DFT results

Task: estimate the optPBE-vdW result for MAX-phase Nb₂GaC(112̄0) surface (7.8 Å film).
Answer: density of states within about 0.2 eV of the Fermi level 0.663 states/eV per atom

Task: estimate the rVV10 result for neutral S_Se (site 5 of 7) in ordered InSe₀.₈₇₅S₀.₁₂₅ in No. 156 (48-atom cell, from the pure elements).
Answer: defect formation energy -0.26 eV

Q: What does r²SCAN give for B₃PAsSb(010) surface in No. 8 (8.5 Å film)?
A: The electron affinity is 4.73 eV.

Task: estimate the r²SCAN result for Co_Cu (next to 2 Al, 6 Cu, 2 Nb and 2 Ta) in TaNbCu₃Al₃ in No. 99 (1 in 12).
Answer: lattice constant a 3.843 Å, lattice constant c 7.898 Å, mean distance from the doped site to its 12 nearest neighbours 2.634 Å and change in volume per atom -0.406 %